compound  space group  method  result
monoclinic CaZnP2O7  P21/c, no. 14  r²SCAN shifted to the HSE06 gap  refractive index at 589 nm nearly normal to the ab plane 1.65; index of refraction for b-polarized light (589 nm) 1.65; 589 nm refractive index along an indicatrix axis inclined at 7° to a 1.67
monoclinic Np2BrF6  C2/m, no. 12  r²SCAN shifted to the HSE06 gap  refractive index n for 589 nm light polarised nearly normal to the b–c plane 1.47; RI at 589 nm (9° from the c axis) 1.87; index of refraction for b-polarized light (589 nm) 1.89
Bi2ZnTiO6  P4mm  r²SCAN+rVV10 shifted to the HSE06 gap  refractive index at 589 nm (E ⊥ c) 2.41; index of refraction along c at a wavelength of 589 nm 2.30
triclinic Bi17W3O34  P1, no. 1  r²SCAN+U shifted to the HSE06 gap  RI at 589 nm (45° from the c axis) 2.52; RI at 589 nm (vibration direction 20° from b) 2.54; 589 nm refractive index along an indicatrix axis inclined at 26° to a 2.61